Computed values

r²SCAN+rVV10 run on otherwise hydrogen-covered germanium (110) surface, reaction GeCl2(g) → GeCl2* (addition to dangling bonds; the Ge atom bridges the two sites) at two bonded surface atoms (bare Ge and bare Ge), 1.36 nm² cell finished: Ge-Ge distance at the transition state (a bond that the reaction forms, shorter of two) = 2.63 Å, Ge-Ge distance at the transition state (a bond that the reaction forms, longer of two) = 3.19 Å, lower bound on the imaginary mode frequency at the first-order saddle point = 39 cm^-1